{"formula": "AlB2-type ZrB2", "sg": "P6/mmm", "case": "(11-20) surface, 4.7 Å film", "xc": "DFT (PBEsol)", "density of states within about 0.2 eV of the Fermi level [states/eV per atom]": 0.374}
{"formula": "Ge4Si3Sn", "sg": "P3m1", "case": "V_Ge× (next to 1 Ge and 3 Sn), 32-atom supercell, elemental reference states", "xc": "DFT (PBEsol)", "formation energy [eV]": 0.83}
{"formula": "As2Ga6P3Sb", "sg": "P3m1", "case": "C_As (site 1 of 2), substituted fraction x = 1/6", "xc": "DFT (PBE)", "lattice constant a [Å]": 3.954, "lattice constant c [Å]": 19.82, "mean distance from the doped site to its 4 nearest neighbours [Å]": 2.050, "change in volume per atom [%]": -4.052}
{"formula": "As3Sn4", "sg": "R-3m", "case": "Sn_i×, 28-atom host supercell", "xc": "DFT (r2SCAN)", "remark": "doubtful", "density of states within about 0.4 eV of the Fermi level [states/eV per atom]": 0.268}
{"formula": "CrN3Sr3", "sg": "P6_3/m", "xc": "MACE-MPA-0 (machine-learned potential)", "formation energy [eV/atom]": -0.88}
{"formula": "In5P3Sb2(11-20) surface", "sg": "R3m", "case": "4.3 Å thick layer", "xc": "DFT (PBE)", "calculated smallest direct gap [eV]": 1.679}
{"formula": "Al2InLiP4Sr", "sg": "P-42m", "xc": "PBE+D3", "calculated band gap [eV]": 0.90}
{"formula": "C3N5Zr8", "sg": "Cm", "xc": "vdW-DF2", "remark": "doubtful: it includes the strain energy of another functional's geometry", "formation energy [eV/atom]": -1.55}
{"formula": "hexagonal silver oxide", "sg": "P-3m1", "lab value": "a = 3.072, c = 4.941 Å (anti-CdI2 type, high-temperature/high-pressure form)", "xc": "DFT (r2SCAN)", "lattice constant a [Å]": 3.174, "lattice constant c [Å]": 4.891}
{"formula": "InN4Sc3(110) surface", "sg": "P4/mmm", "case": "6.8 Å thick layer", "xc": "r2SCAN+D3(BJ)-ATM", "ionization potential [eV]": 4.02}
{"formula": "CsF6KSi", "sg": "F-43m", "xc": "SevenNet-l3i5 (machine-learned potential)", "volume [Å³/atom]": 18.5}
{"formula": "AcN (actinium nitride)", "sg": "P6_3mc", "case": "(10-10) face, 7.3 Å thick layer", "xc": "PET-OMat-S (machine-learned potential)", "surface energy [J/m2]": 0.61}
{"formula": "Heusler AlMn2V(110) surface", "sg": "Fm-3m", "case": "6.1 Å thick layer", "xc": "DFT (PBEsol)", "remark": "doubtful", "mean distance to the nearest neighbour [Å]": 2.454, "distance between the film's outermost nuclei [Å]": 4.433, "shortest distance between two atoms [Å]": 2.421}
{"formula": "Hf2N5NbTi2", "sg": "R3m", "case": "V_Ti× (site 2 of 2), 40-atom supercell, elemental reference states", "xc": "PET-OMAD-S (machine-learned potential)", "formation energy [eV]": 2.75}
{"formula": "L12-ordered AgAu3(111) surface", "case": "7.0 Å thick layer", "xc": "DFT (r2SCAN)", "mean distance to the nearest neighbour [Å]": 2.903, "distance between the film's outermost nuclei [Å]": 4.831, "shortest distance between two atoms [Å]": 2.895}
{"formula": "BiZn(010) surface", "sg": "Pbca", "case": "7.9 Å thick layer", "xc": "revPBE+D3(BJ)", "electron affinity [eV]": 3.96}
{"formula": "orthorhombic NiGe", "sg": "Pnma", "case": "(100) surface, 10.8 Å film", "xc": "DFT (r2SCAN)", "surface energy [J/m2]": 1.97}
{"formula": "fluorite CdF2", "sg": "Fm-3m", "case": "(111) surface, 9.5 Å film", "lab value": "CdF2 (Fm-3m): ionisation energy 11.7 eV (photoemission threshold, UPS)", "xc": "DFT (PBE)", "ionization potential [eV]": 8.28}
{"formula": "Cl3KNa2", "sg": "Immm", "xc": "PET-OMat-S (machine-learned potential)", "formation energy [eV/atom]": -1.98}
{"formula": "Cl2KRb(110) surface", "sg": "P4/mmm", "case": "6.3 Å thick layer", "xc": "DFT (PBEsol)", "calculated band gap [eV]": 4.90}
{"formula": "2H-molybdenum disulfide", "case": "Mo_i×, 24-atom host supercell", "xc": "revTPSS", "remark": "doubtful", "net spin moment of the cell [μB]": 0.250, "largest spin moment on one atom [μB]": 0.088}
{"formula": "PdSSe", "sg": "P2_1/c", "xc": "DFT (PBEsol)", "volume [Å³/atom]": 20.1}
{"formula": "HfZr", "sg": "P-6m2", "case": "(11-20) surface, 8.0 Å film", "xc": "DFT (PBE)", "mean distance to the nearest neighbour [Å]": 3.033, "distance between the film's outermost nuclei [Å]": 6.168, "shortest distance between two atoms [Å]": 3.010}
{"formula": "MoSe2 (molybdenum diselenide)", "case": "isolated sheet", "xc": "HSE06@PBE", "calculated band gap [eV]": 1.94}
{"formula": "Si4CGe3", "sg": "P1", "case": "B substituting for C, 1 in 4", "xc": "DFT (PBE)", "remark": "doubtful: it includes the strain energy of another functional's geometry", "substitution energy [eV]": -0.95}
{"formula": "Ti2PtNiGe2", "sg": "R3m", "xc": "DFT (PBEsol)", "formation energy [eV/atom]": -0.80}
{"formula": "Ag4Zn2Si2S7O", "sg": "P1", "xc": "MACE-MPA-0+D3(BJ) (machine-learned potential)", "formation energy [eV/atom]": -0.66}
{"formula": "As3In5Sb2", "sg": "R3m", "xc": "DFT (PBEsol)", "remark": "without LO-TO splitting", "highest zone-center phonon [cm-1]": 211}
{"formula": "Co2EuSi2(101) surface", "sg": "I4/mmm", "case": "10.9 Å thick layer", "xc": "DFT (PBE)", "surface energy [J/m2]": 1.77}
{"formula": "H4Li2Pd(101) surface", "sg": "I4/mmm", "case": "14.7 Å thick layer", "xc": "hybrid DFT (HSE06)", "electron affinity [eV]": 3.54}
{"formula": "GeSi2", "sg": "P3m1", "case": "(11-20) surface, 3.9 Å film, hydrogen-capped", "xc": "DFT (r2SCAN)", "distance between the film's outermost nuclei other than H [Å]": 1.940, "shortest distance between two atoms other than H [Å]": 2.339}
{"formula": "HfN4Ti2Zr", "sg": "I4/mmm", "xc": "WC", "density of states within about 0.4 eV of the Fermi level [states/eV per atom]": 0.408}